Relaxed structures from a DFT study of these cases:
- N on O's site with added H near the interface of amorphous Al2O3 on β-Ga2O3(-201)
- N on O's site near the interface of amorphous Al2O3 on β-Ga2O3(-201)

They can include metastable forms and reference structures, such as a clean host or a free molecule. Learned potentials proposed many of the starting structures, and made any amorphous part.

A periodic cell (Al48Ga60HNO161, charge +1, net moment 1 μB), relaxed in r2SCAN:
271
Lattice="10.5862 0 0 0.3246 10.5813 0 0 0 25.3893" pbc="T T T"
Al 0.467 9.921 0.033
Ga 5.973 8.671 0.129
Ga 3.683 6.648 0.22
Ga 7.834 0.134 0.428
Ga 9.883 2.246 0.353
Ga 1.694 4.227 0.444
O 3.382 4.847 0.825
O 5.451 6.934 0.792
O 7.607 9.066 1.042
O 0.989 2.664 1.09
O 0.403 5.506 1.078
O 4.767 9.944 1.106
O 9.595 0.461 1.185
O 3.884 1.903 1.238
O 6.209 4.009 1.159
O 8.392 6.126 1.166
O 6.655 1.424 1.265
O 2.614 7.683 1.287
O 10.492 8.483 1.314
O 1.853 10.42 1.316
O 8.819 3.377 1.414
Ga 6.462 5.875 2.022
Ga 4.345 3.752 2.086
Ga 2.083 1.593 2.231
Ga 1.043 7.176 2.244
Ga 8.695 8.014 2.188
Ga 3.218 9.267 2.166
Ga 5.073 0.784 2.417
Ga 7.274 2.89 2.48
Ga 9.387 4.938 2.48
Ga 10.847 10.104 2.632
O 4.945 5.299 3.133
O 2.771 3.2 3.169
O 7.127 7.351 3.164
O 3.321 0.378 3.298
O 5.509 2.518 3.332
O 9.899 6.708 3.262
O 7.669 4.631 3.358
O 2.075 6.026 3.434
O 4.291 8.184 3.423
O 1.495 8.824 3.409
O 0.635 1.067 3.495
O 9.265 9.437 3.464
O 6.457 10.251 3.515
O 8.327 1.76 3.605
O 10.524 3.923 3.578
Ga 3.789 6.49 3.951
Ga 5.992 8.528 4.013
Ga 10.014 2.256 4.147
Ga 1.665 4.35 4.067
Ga 7.798 0.094 4.154
Ga 3.195 0.526 5.15
Ga 9.756 6.884 5.128
Ga 5.378 2.652 5.185
Ga 7.56 4.771 5.202
Ga 1.386 8.956 5.245
O 4.893 0.967 5.724
O 9.262 5.213 5.734
O 7.071 3.088 5.758
O 0.845 7.288 5.754
O 3.067 9.441 5.759
O 4.227 3.845 5.941
O 1.494 4.492 5.935
O 6.412 5.968 5.941
O 3.668 6.611 5.864
O 5.868 8.715 5.902
O 7.689 0.262 5.998
O 2.063 1.72 5.963
O 9.871 2.389 5.999
O 8.614 8.057 5.955
O 10.798 10.166 5.987
Ga 4.854 5.391 6.931
Ga 1.904 6.236 6.948
Ga 4.103 8.356 6.935
Ga 0.508 1.138 6.978
Ga 8.108 2.031 7.005
Ga 2.678 3.258 6.964
Ga 10.291 4.148 6.979
Ga 7.057 7.491 6.952
Ga 9.237 9.591 6.978
Ga 6.257 10.486 6.965
O 9.316 0.777 8.007
O 6.55 1.447 8.012
O 0.917 2.906 7.991
O 8.736 3.572 8.018
O 3.109 5.03 7.982
O 0.355 5.663 8.009
O 5.282 7.132 7.972
O 2.531 7.782 7.96
O 7.468 9.236 7.993
O 4.724 9.893 7.985
O 1.537 0.075 8.224
O 3.712 2.201 8.209
O 5.892 4.341 8.21
O 8.084 6.436 8.223
O 10.252 8.55 8.256
Ga 3.241 0.509 8.748
Ga 5.397 2.664 8.749
Ga 7.582 4.767 8.794
Ga 9.783 6.854 8.784
Ga 1.385 8.965 8.763
Ga 9.205 0.928 9.847
Ga 0.783 3.061 9.84
Ga 2.976 5.171 9.841
Ga 5.171 7.266 9.83
Ga 7.35 9.364 9.839
O 0.303 1.378 10.421
O 2.482 3.491 10.403
O 4.664 5.606 10.436
O 6.857 7.699 10.434
O 8.993 9.87 10.511
O 3.12 0.649 10.615
O 8.044 2.143 10.608
O 5.288 2.793 10.63
O 10.214 4.256 10.623
O 4.003 8.45 10.609
O 1.251 9.102 10.628
O 6.176 10.573 10.591
O 7.468 4.907 10.668
O 1.824 6.355 10.654
O 9.668 7.01 10.656
Ga 6.464 1.555 11.536
Ga 1.367 0.288 11.608
Ga 3.517 2.432 11.634
Ga 4.634 9.982 11.617
Ga 8.675 3.678 11.654
Ga 5.693 4.557 11.692
Ga 0.263 5.779 11.672
Ga 7.892 6.636 11.695
Ga 2.457 7.88 11.651
Ga 10.101 8.734 11.668
O 1.997 1.816 12.649
O 10.747 10.277 12.646
O 4.701 1.185 12.688
O 6.934 3.343 12.733
O 4.134 3.962 12.667
O 6.329 6.073 12.72
O 8.545 8.155 12.683
O 2.876 9.616 12.658
N 7.493 0.492 12.848
O 9.724 2.6 12.834
O 1.3 4.7 12.848
O 9.123 5.434 12.761
O 0.691 7.547 12.787
O 5.674 8.914 12.838
O 3.456 6.858 12.948
Ga 9.273 0.904 13.341
Ga 0.831 3.022 13.381
Ga 7.371 9.317 13.418
Ga 2.967 5.162 13.451
Ga 5.152 7.276 13.465
H 6.734 1.313 13.933
Al 2.754 9.735 14.423
Al 4.524 1.213 14.456
Al 6.915 3.529 14.504
Al 9.149 5.551 14.578
Al 0.563 7.664 14.602
O 6.335 1.711 14.786
O 4.411 10.162 14.918
O 8.565 3.931 15.045
O 1.283 0.273 15.143
O 0.191 6.001 15.115
O 9.073 0.982 15.187
O 0.73 2.936 15.211
O 5.665 4.55 15.236
O 2.156 8.253 15.173
O 2.876 5.068 15.264
O 8.008 6.708 15.322
O 5.324 7.397 15.315
O 7.262 9.518 15.266
O 3.526 2.337 15.368
O 9.982 8.773 15.414
Al 1.827 1.742 16.029
Al 6.431 6.127 15.965
Al 4.043 3.933 16.119
Al 7.329 0.649 16.184
Al 9.63 2.771 16.189
Al 5.546 9.078 16.158
Al 10.521 10.372 16.171
Al 1.354 5.182 16.448
Al 8.468 8.286 16.444
O 7.88 2.32 16.931
O 5.617 0.206 16.989
Al 2.338 8.335 16.986
O 0.087 1.405 17.124
O 10.475 4.19 17.179
O 1.499 6.801 17.346
O 6.737 8.1 17.339
O 3.954 9.085 17.254
O 8.711 10.224 17.288
O 2.646 4.189 17.433
O 6.927 5.265 17.411
O 1.044 9.498 17.45
O 2.589 1.07 17.553
O 5.086 3.511 17.664
O 9.308 7.185 17.713
Al 4.085 0.177 17.907
Al 6.961 3.403 18.079
Al 1.059 0.461 18.308
Al 8.232 5.916 18.382
Al 3.804 4.104 18.737
Al 0.331 7.401 18.711
Al 7.789 0.484 18.899
Al 10.229 4.077 18.918
O 8.47 4.21 18.96
O 6.643 1.887 19.144
Al 6.62 8.233 19.131
O 10.693 5.724 19.559
O 2.101 7.891 19.616
O 4.388 0.427 19.652
O 4.172 5.548 19.665
O 7.491 6.776 19.732
O 4.917 8.316 19.712
O 7.538 9.589 19.744
O 0.48 2.843 19.848
O 9.156 0.663 19.917
O 10.302 8.567 19.932
O 1.174 0.157 19.967
O 3.491 2.913 19.999
Al 3.601 7.159 20.13
Al 5.229 2.05 20.277
Al 1.947 3.044 20.829
Al 4.421 9.698 20.794
Al 10.54 1.25 20.933
Al 1.238 9.086 20.86
Al 9.069 9.565 20.909
O 5.824 3.7 20.954
Al 5.034 5.278 21.342
Al 0.327 5.796 21.314
Al 7.99 6.472 21.414
O 1.668 4.636 21.669
O 9.243 5.211 21.839
O 4.086 6.837 21.81
O 2.922 9.405 21.766
O 8.653 8.005 21.945
O 10.611 10.211 21.939
O 5.412 1.451 21.968
O 1.573 1.803 21.965
O 0.912 7.302 22.001
O 6.407 6.219 22.082
O 5.55 9.295 22.082
O 9.503 2.188 22.245
O 8.151 10.528 22.327
Al 6.165 0.045 22.754
Al 5.614 3.111 22.763
O 4.291 4.376 22.754
Al 5.483 7.623 22.836
Al 8.896 3.713 22.907
Al 9.262 0.629 23.234
Al 2.655 4.74 23.174
O 7.196 3.683 23.49
Al 3.105 9.392 23.562
Al 1.741 1.702 23.691
Al 0.983 7.351 23.738
Al 8.629 8.267 23.698
O 6.918 7.942 24
O 3.058 0.512 24.104
O 2.066 3.39 24.156
O 2.198 6.113 24.218
O 9.872 7.019 24.247
O 4.269 8.141 24.192
O 1.528 8.934 24.264
O 0.24 1.01 24.368
O 5.275 2.397 24.407
O 9.759 4.126 24.416
O 9.415 9.709 24.415
O 6.201 10.478 24.506
O 8.263 1.655 24.681
Al 4.491 0.954 25.149
Al 6.82 2.865 25.15
Al 9.586 5.637 25.305

A periodic cell (Al48Ga60HNO161, charge +1, net moment 1 μB), relaxed in r2SCAN:
271
Lattice="10.5862 0 0 0.3246 10.5813 0 0 0 25.3893" pbc="T T T"
Al 0.459 9.937 0.026
Ga 5.97 8.682 0.123
Ga 3.676 6.663 0.212
Ga 9.876 2.262 0.343
Ga 7.828 0.145 0.419
Ga 1.685 4.243 0.432
O 3.372 4.862 0.828
O 5.443 6.948 0.796
O 7.598 9.082 1.048
O 0.979 2.682 1.091
O 0.393 5.521 1.078
O 4.761 9.952 1.108
O 9.589 0.473 1.184
O 3.877 1.914 1.236
O 6.203 4.022 1.159
O 8.383 6.138 1.168
O 6.649 1.432 1.271
O 2.611 7.692 1.29
O 10.486 8.496 1.317
O 1.846 10.432 1.315
O 8.815 3.388 1.419
Ga 6.455 5.887 2.021
Ga 4.338 3.765 2.079
Ga 2.075 1.606 2.221
Ga 1.037 7.186 2.238
Ga 8.689 8.027 2.185
Ga 3.212 9.279 2.159
Ga 5.069 0.794 2.408
Ga 7.268 2.901 2.474
Ga 9.38 4.949 2.476
Ga 10.842 10.115 2.628
O 4.938 5.31 3.136
O 2.767 3.208 3.172
O 7.121 7.363 3.169
O 3.314 0.389 3.293
O 5.501 2.531 3.329
O 9.894 6.719 3.261
O 7.663 4.64 3.362
O 2.066 6.041 3.439
O 4.28 8.2 3.433
O 1.491 8.838 3.413
O 0.629 1.079 3.495
O 9.259 9.45 3.465
O 6.445 10.266 3.525
O 8.316 1.777 3.612
O 10.516 3.939 3.582
Ga 3.782 6.502 3.949
Ga 5.984 8.541 4.011
Ga 7.792 0.108 4.146
Ga 10.006 2.269 4.14
Ga 1.659 4.361 4.06
Ga 3.179 0.542 5.137
Ga 9.755 6.891 5.122
Ga 5.365 2.67 5.175
Ga 7.554 4.777 5.205
Ga 1.388 8.968 5.246
O 4.874 0.987 5.72
O 9.254 5.225 5.74
O 7.054 3.098 5.772
O 0.839 7.303 5.762
O 3.064 9.464 5.782
O 4.22 3.863 5.94
O 1.487 4.504 5.93
O 6.405 5.98 5.944
O 3.664 6.63 5.869
O 8.607 8.064 5.944
O 5.857 8.736 5.912
O 7.674 0.271 5.998
O 2.052 1.728 5.967
O 9.856 2.398 5.996
O 10.787 10.175 5.981
Ga 4.845 5.409 6.93
Ga 1.903 6.25 6.948
Ga 7.059 7.492 6.946
Ga 6.248 10.497 6.926
Ga 0.484 1.153 6.968
Ga 8.091 2.037 7.015
Ga 2.664 3.278 6.952
Ga 10.282 4.154 6.977
Ga 4.1 8.374 6.953
Ga 9.237 9.593 6.967
O 9.292 0.782 8.008
O 6.514 1.441 8.029
O 0.907 2.912 7.987
O 8.725 3.58 8.016
O 3.108 5.046 7.981
O 0.36 5.663 8.006
O 5.28 7.159 7.984
O 2.528 7.8 7.968
O 7.473 9.229 7.982
O 4.733 9.947 8.026
O 1.497 0.077 8.216
O 3.698 2.229 8.201
O 5.891 4.366 8.211
O 8.088 6.444 8.229
O 10.24 8.547 8.259
Ga 3.174 0.551 8.722
Ga 5.383 2.702 8.746
Ga 7.583 4.777 8.81
Ga 9.795 6.841 8.796
Ga 1.369 8.965 8.78
H 5.481 0.168 9.629
Ga 0.787 3.062 9.841
Ga 2.975 5.167 9.844
Ga 5.163 7.267 9.847
Ga 7.5 9.215 9.816
Ga 9.191 0.948 9.855
O 0.307 1.374 10.404
O 2.491 3.481 10.39
O 4.668 5.596 10.431
O 6.867 7.649 10.445
O 9.036 9.864 10.513
O 6.203 10.493 10.478
O 3.147 0.636 10.601
O 8.035 2.163 10.598
O 5.292 2.747 10.628
O 10.22 4.267 10.609
O 1.823 6.354 10.647
O 4.003 8.452 10.627
O 1.259 9.104 10.642
O 7.47 4.901 10.68
O 9.674 7.01 10.664
Ga 1.342 0.293 11.625
Ga 3.523 2.421 11.637
Ga 6.5 1.661 11.692
Ga 8.697 3.679 11.65
Ga 5.694 4.57 11.712
Ga 0.271 5.773 11.683
Ga 7.905 6.614 11.737
Ga 2.452 7.866 11.662
Ga 10.114 8.731 11.71
Ga 4.568 9.973 11.701
O 1.996 1.813 12.623
O 4.137 3.952 12.649
O 4.729 1.144 12.672
O 6.926 3.329 12.734
O 6.327 6.075 12.722
O 8.541 8.156 12.679
O 2.868 9.616 12.677
O 10.735 10.289 12.655
N 7.51 0.449 12.777
O 9.738 2.592 12.816
O 1.316 4.682 12.836
O 9.133 5.412 12.769
O 0.701 7.535 12.795
O 5.694 8.901 12.794
O 3.466 6.844 12.939
Ga 9.241 0.915 13.36
Ga 0.839 3.01 13.395
Ga 7.373 9.328 13.435
Ga 2.978 5.148 13.46
Ga 5.156 7.278 13.474
Al 4.672 1.192 14.499
Al 6.905 3.378 14.546
Al 2.787 9.732 14.457
Al 9.149 5.497 14.601
Al 0.571 7.641 14.622
O 6.337 1.711 14.904
O 4.46 10.134 14.909
O 1.303 0.261 15.147
O 8.564 3.873 15.052
O 0.2 5.968 15.109
O 9.1 0.988 15.192
O 0.756 2.929 15.22
O 5.678 4.513 15.21
O 2.172 8.235 15.172
O 3.548 2.3 15.342
O 2.895 5.045 15.263
O 8.016 6.675 15.311
O 5.338 7.372 15.312
O 7.268 9.477 15.266
O 9.99 8.757 15.405
Al 6.439 6.066 15.923
Al 1.866 1.726 16.017
Al 7.308 0.677 16.125
Al 4.071 3.889 16.101
Al 9.644 2.737 16.212
Al 5.564 9.052 16.174
Al 10.506 10.36 16.183
Al 1.363 5.149 16.448
Al 8.462 8.291 16.438
O 5.634 0.152 17.029
O 7.943 2.283 17.015
Al 2.344 8.311 16.988
O 0.108 1.386 17.128
O 10.476 4.176 17.183
O 8.718 10.213 17.244
O 1.502 6.778 17.341
O 6.746 8.085 17.344
O 3.955 9.06 17.252
O 2.649 4.154 17.421
O 6.931 5.247 17.395
O 2.609 1.047 17.549
O 1.046 9.472 17.451
O 5.094 3.505 17.662
O 9.309 7.183 17.704
Al 4.097 0.152 17.916
Al 6.972 3.397 18.09
Al 1.079 0.44 18.295
Al 8.214 5.928 18.369
Al 3.807 4.101 18.724
Al 0.325 7.404 18.697
Al 7.79 0.51 18.843
Al 10.218 4.088 18.919
O 8.464 4.234 18.979
Al 6.622 8.25 19.123
O 6.63 1.896 19.158
O 10.699 5.732 19.556
O 2.102 7.897 19.61
O 4.377 0.43 19.664
O 4.168 5.549 19.657
O 7.482 6.787 19.726
O 4.918 8.325 19.713
O 7.54 9.611 19.718
O 9.145 0.673 19.898
O 0.468 2.856 19.854
O 10.299 8.572 19.924
O 1.169 0.162 19.96
O 3.488 2.922 19.999
Al 3.602 7.162 20.117
Al 5.22 2.053 20.278
Al 1.941 3.053 20.822
Al 1.23 9.093 20.85
Al 4.411 9.701 20.796
Al 10.529 1.262 20.911
Al 9.058 9.585 20.879
O 5.817 3.707 20.962
Al 5.029 5.286 21.337
Al 0.326 5.806 21.307
Al 7.986 6.481 21.402
O 1.665 4.646 21.668
O 9.241 5.225 21.841
O 4.082 6.846 21.802
O 2.912 9.412 21.767
O 8.644 8.019 21.931
O 10.6 10.226 21.928
O 5.4 1.462 21.976
O 1.569 1.811 21.958
O 0.907 7.312 21.998
O 6.404 6.228 22.079
O 5.539 9.304 22.088
O 9.495 2.199 22.241
O 8.142 10.534 22.326
Al 6.157 0.055 22.75
Al 5.608 3.124 22.76
O 4.289 4.394 22.761
Al 5.479 7.629 22.829
Al 8.891 3.726 22.9
Al 9.258 0.637 23.218
Al 2.649 4.75 23.168
O 7.191 3.697 23.49
Al 3.098 9.4 23.558
Al 1.736 1.711 23.681
Al 0.975 7.362 23.733
Al 8.621 8.285 23.679
O 6.914 7.954 23.999
O 3.051 0.52 24.104
O 2.061 3.398 24.153
O 2.186 6.119 24.22
O 9.862 7.035 24.243
O 4.261 8.144 24.193
O 1.521 8.943 24.266
O 0.234 1.022 24.365
O 5.269 2.412 24.409
O 9.751 4.136 24.419
O 9.407 9.722 24.412
O 6.196 10.491 24.507
O 8.255 1.67 24.683
Al 4.484 0.968 25.142
Al 6.816 2.88 25.143
Al 9.576 5.654 25.299

A periodic cell (Al48Ga60HNO161, charge +1, net moment 1 μB), relaxed in r2SCAN:
271
Lattice="10.5862 0 0 0.3246 10.5813 0 0 0 25.3893" pbc="T T T"
Al 0.454 9.933 0.028
Ga 5.964 8.679 0.122
Ga 3.671 6.659 0.212
Ga 9.872 2.256 0.345
Ga 7.821 0.141 0.418
Ga 1.681 4.236 0.438
O 3.367 4.858 0.83
O 5.438 6.943 0.792
O 7.592 9.078 1.047
O 0.974 2.677 1.096
O 0.387 5.515 1.08
O 4.755 9.951 1.107
O 9.583 0.468 1.184
O 3.871 1.912 1.238
O 6.2 4.018 1.158
O 8.38 6.135 1.165
O 6.644 1.429 1.271
O 2.604 7.687 1.289
O 10.477 8.488 1.316
O 1.839 10.429 1.32
O 8.813 3.381 1.421
Ga 6.451 5.882 2.015
Ga 4.332 3.76 2.081
Ga 2.069 1.602 2.23
Ga 1.03 7.182 2.24
Ga 8.683 8.021 2.184
Ga 3.206 9.275 2.159
Ga 5.061 0.79 2.41
Ga 7.263 2.896 2.474
Ga 9.38 4.943 2.472
Ga 10.834 10.112 2.629
O 4.936 5.305 3.134
O 2.759 3.206 3.176
O 7.115 7.356 3.164
O 3.308 0.387 3.3
O 5.495 2.526 3.329
O 9.884 6.709 3.268
O 7.66 4.638 3.355
O 2.058 6.033 3.44
O 4.275 8.193 3.425
O 1.48 8.828 3.408
O 0.619 1.076 3.5
O 9.252 9.444 3.463
O 6.439 10.262 3.521
O 8.31 1.774 3.617
O 10.507 3.937 3.593
Ga 3.776 6.496 3.941
Ga 5.979 8.536 4.004
Ga 7.784 0.102 4.145
Ga 9.999 2.267 4.149
Ga 1.653 4.356 4.071
Ga 3.181 0.529 5.149
Ga 9.742 6.873 5.132
Ga 5.356 2.66 5.176
Ga 7.54 4.781 5.191
Ga 1.374 8.952 5.239
O 4.876 0.977 5.733
O 7.046 3.102 5.758
O 9.235 5.208 5.766
O 0.827 7.288 5.763
O 3.05 9.446 5.763
O 4.204 3.848 5.939
O 1.471 4.491 5.943
O 6.398 5.975 5.944
O 3.652 6.615 5.859
O 8.602 8.061 5.946
O 5.854 8.726 5.896
O 7.678 0.271 5.996
O 2.045 1.722 5.967
O 9.843 2.4 6.013
O 10.787 10.167 5.977
Ga 4.828 5.4 6.917
Ga 7.037 7.511 6.939
Ga 4.09 8.36 6.93
Ga 0.502 1.13 6.973
Ga 8.085 2.025 6.97
Ga 2.658 3.263 6.966
Ga 10.266 4.141 7.005
Ga 1.884 6.232 6.951
Ga 9.23 9.583 6.965
Ga 6.243 10.495 6.969
O 9.321 0.766 7.994
O 6.546 1.466 8.018
O 0.887 2.905 8.006
O 3.09 5.028 7.981
O 0.33 5.66 8.019
O 5.273 7.139 7.967
O 2.526 7.772 7.959
O 7.46 9.254 7.99
O 4.71 9.897 7.983
O 8.668 3.549 8.081
O 1.526 0.066 8.229
O 3.688 2.197 8.209
O 5.855 4.35 8.202
O 8.08 6.471 8.209
O 10.253 8.557 8.259
Ga 5.364 2.667 8.747
Ga 3.229 0.504 8.765
Ga 7.527 4.839 8.769
Ga 9.778 6.865 8.802
Ga 1.393 8.949 8.776
H 8.016 2.607 9.636
Ga 9.349 0.771 9.825
Ga 2.983 5.17 9.844
Ga 5.164 7.271 9.827
Ga 7.325 9.383 9.841
Ga 0.791 3.064 9.863
O 0.357 1.36 10.429
O 2.498 3.485 10.401
O 4.676 5.601 10.421
O 6.858 7.7 10.414
O 8.142 2.13 10.479
O 8.994 9.825 10.512
O 5.833 0.012 10.576
O 3.127 0.648 10.629
O 5.333 2.785 10.628
O 10.222 4.259 10.642
O 1.831 6.359 10.647
O 3.994 8.453 10.596
O 1.249 9.095 10.637
O 7.481 4.888 10.653
O 9.665 7 10.671
Ga 4.637 9.973 11.617
Ga 1.389 0.277 11.654
Ga 6.382 1.538 11.669
Ga 3.513 2.429 11.661
Ga 5.705 4.555 11.687
Ga 0.288 5.786 11.682
Ga 7.887 6.665 11.703
Ga 2.465 7.877 11.661
Ga 10.104 8.721 11.709
Ga 8.706 3.765 11.753
O 4.148 3.964 12.647
O 10.743 10.283 12.642
O 4.707 1.187 12.707
O 1.996 1.82 12.651
O 6.97 3.307 12.698
O 6.335 6.074 12.693
O 8.536 8.167 12.69
O 2.891 9.606 12.67
N 7.54 0.48 12.766
O 9.746 2.585 12.797
O 1.32 4.691 12.843
O 9.126 5.432 12.779
O 0.699 7.532 12.795
O 5.689 8.905 12.812
O 3.476 6.847 12.935
Ga 9.267 0.91 13.366
Ga 0.841 3.021 13.402
Ga 7.367 9.357 13.424
Ga 2.988 5.156 13.46
Ga 5.168 7.276 13.468
Al 2.801 9.73 14.448
Al 4.671 1.2 14.521
Al 6.913 3.374 14.52
Al 9.151 5.507 14.614
Al 0.577 7.644 14.622
O 6.344 1.715 14.904
O 4.466 10.139 14.922
O 8.569 3.873 15.039
O 1.311 0.257 15.142
O 0.203 5.972 15.112
O 9.11 0.99 15.192
O 0.753 2.928 15.222
O 5.688 4.51 15.195
O 2.179 8.236 15.168
O 2.901 5.049 15.264
O 8.018 6.68 15.316
O 5.343 7.367 15.31
O 7.273 9.487 15.261
O 3.547 2.306 15.355
O 9.995 8.76 15.405
Al 6.441 6.061 15.916
Al 1.866 1.722 16.018
Al 7.311 0.679 16.125
Al 4.074 3.894 16.103
Al 9.648 2.739 16.214
Al 5.569 9.054 16.169
Al 10.512 10.359 16.186
Al 8.463 8.296 16.437
Al 1.367 5.154 16.452
O 5.639 0.158 17.029
O 7.952 2.285 17.016
Al 2.349 8.313 16.985
O 0.115 1.386 17.127
O 10.476 4.179 17.183
O 8.723 10.216 17.244
O 1.506 6.782 17.341
O 6.75 8.094 17.343
O 3.961 9.058 17.254
O 2.65 4.161 17.424
O 6.934 5.248 17.39
O 1.051 9.472 17.452
O 2.613 1.044 17.551
O 5.096 3.513 17.66
O 9.312 7.187 17.703
Al 4.101 0.15 17.916
Al 6.975 3.401 18.087
Al 1.084 0.44 18.297
Al 8.215 5.933 18.367
Al 3.808 4.104 18.725
Al 0.328 7.408 18.698
Al 7.791 0.513 18.843
Al 10.218 4.092 18.92
O 8.464 4.239 18.979
Al 6.622 8.254 19.122
O 6.63 1.9 19.155
O 10.701 5.734 19.556
O 2.102 7.899 19.613
O 4.379 0.431 19.664
O 4.169 5.551 19.659
O 7.481 6.79 19.723
O 4.918 8.327 19.714
O 7.541 9.615 19.717
O 9.144 0.676 19.899
O 0.468 2.858 19.854
O 10.299 8.575 19.924
O 1.169 0.164 19.962
O 3.487 2.923 19.998
Al 3.602 7.164 20.118
Al 5.221 2.054 20.278
Al 1.941 3.054 20.822
Al 4.411 9.702 20.797
Al 10.528 1.264 20.912
Al 1.23 9.094 20.852
Al 9.057 9.587 20.879
O 5.815 3.708 20.964
Al 5.027 5.286 21.338
Al 0.325 5.807 21.308
Al 7.984 6.482 21.4
O 1.663 4.646 21.67
O 9.24 5.226 21.84
O 4.081 6.847 21.804
O 2.911 9.413 21.769
O 8.643 8.019 21.929
O 10.599 10.227 21.928
O 5.399 1.462 21.976
O 1.568 1.813 21.959
O 0.905 7.313 21.999
O 6.403 6.228 22.078
O 5.538 9.304 22.089
O 9.493 2.2 22.242
O 8.14 10.535 22.325
Al 6.155 0.055 22.751
Al 5.605 3.123 22.761
O 4.286 4.393 22.763
Al 5.478 7.629 22.829
Al 8.888 3.726 22.9
Al 9.256 0.637 23.219
Al 2.646 4.748 23.171
O 7.188 3.696 23.491
Al 3.096 9.4 23.559
Al 1.732 1.71 23.683
Al 0.973 7.362 23.733
Al 8.619 8.283 23.678
O 6.911 7.952 23.998
O 3.048 0.52 24.105
O 2.056 3.397 24.156
O 2.185 6.12 24.22
O 9.861 7.033 24.242
O 4.26 8.146 24.193
O 1.519 8.943 24.268
O 0.231 1.021 24.366
O 5.265 2.411 24.409
O 9.747 4.135 24.419
O 9.404 9.72 24.412
O 6.194 10.49 24.508
O 8.251 1.667 24.684
Al 4.481 0.967 25.143
Al 6.813 2.877 25.143
Al 9.574 5.652 25.298
